CH3 on MnP-type RhSi(011), Si-terminated, in the b < a < c axis setting; RPBE//rev-vdW-DF2 (remark: the same calculation in rev-vdW-DF2 missed its lab check); E_ad (negative = bound) -2.25 eV; energy of formation from CH4(g) and H2(g) 0.12 eV
SiMe3(OH) adsorbed on bare cubic TaN(100), distorted, coverage 0.65 per nm², intact; vdW-DF2 (remark: the same calculation in r2SCAN+rVV10 missed its lab check; the thin slab distorts; the surface is metastable, as it has a lower form; at best metastable, as a reacted form is lower in r2SCAN+rVV10); energy of adsorption, negative when adsorption is favorable -1.12 eV
W(CO)6/β-Si3N4(0001) with 6.0 NH2 and 6.0 NH per nm², coverage 0.67 per nm², intact; r2SCAN+rVV10 (remark: not checked against measurements; at best metastable, as a reacted form is lower in r2SCAN+rVV10); energy of adsorption, negative when adsorption is favorable -0.43 eV
pyrrole adsorbed on hydroxylated monoclinic HfO2(-111), with 2.3 terminal OH and 2.3 bridging OH per nm², coverage 0.76 per nm², intact; HSE06-D3//r2SCAN+rVV10 (remark: not checked against measurements); energy of adsorption, negative when adsorption is favorable -1.10 eV
BH2F adsorbed on the Ru (0001) facet; r2SCAN+rVV10//rev-vdW-DF2 (remark: the same calculation in rev-vdW-DF2 missed its lab check; a bond is so stretched that an adsorbate may be little more than its pieces); E_ad (negative = bound) -2.56 eV; formation energy E_f with respect to gaseous BH3, HF and H2 -3.99 eV
SiCl2 on OH/H-terminated Si(100)-(2×1), one of each per dimer, with the OH groups all on one side of the dimer row, coverage 0.85 per nm², intact; rev-vdW-DF2//r2SCAN+rVV10 (remark: not checked against measurements; at best metastable, as a reacted form is lower in r2SCAN+rVV10); energy of adsorption, negative when adsorption is favorable -1.11 eV
CH3Cl(ads) on β-Mo2N(001) (Mo/N-term.); r2SCAN+rVV10//rev-vdW-DF2 (remark: the same calculation in rev-vdW-DF2 missed its lab check); E_ad (negative = bound) -0.85 eV; formation energy E_f with respect to gaseous CH4, HCl and H2 0.10 eV
AlCpCl2 adsorbed on Al/Co-terminated CoAl(110); optB88-vdW//rev-vdW-DF2 (remark: the same calculation in rev-vdW-DF2 missed its lab check); E_ad (negative = bound) -3.00 eV; E_form using solid Al and CH4, HCl and H2 gases as references 0.42 eV
SiMe3(NEt2) adsorbed on amorphous Al2O3 with 7.2 OH per nm², coverage 0.90 per nm², intact; HSE06-D3//r2SCAN+rVV10 (remark: not checked against measurements; one small patch, and a learned potential made the glass; the surface is metastable, as it has a lower form); energy of adsorption, negative when adsorption is favorable -1.19 eV
AlCl3 on Ir(111) bearing a (2×2) quarter layer of O at fcc sites, coverage 0.98 per nm², intact; r2SCAN+rVV10 (remark: not checked against measurements; counts from the monomer, though the vapour can be largely dimers); energy of adsorption, negative when adsorption is favorable -2.33 eV
OH adsorbed on dried amorphous SiO2, with strained, exposed Si and 1.4 free OH per nm², coverage 0.69 per nm², intact; HSE06-D3//r2SCAN+rVV10 (remark: the same calculation in r2SCAN+rVV10 missed its lab check; one small patch, and a learned potential made the glass; the surface is metastable, as it has a lower form); energy of adsorption, negative when adsorption is favorable -1.66 eV
AlH(CH3)2 on Al/Ni-terminated NiAl(110) with 12.8 preadsorbed Al atoms/nm², 0.94 nm² cell; rev-vdW-DF2 (remark: this method missed its lab check on clean surfaces); E_ad (negative = bound) -1.38 eV; shift in adsorption energy vs. the clean surface (positive if weaker) 0.40 eV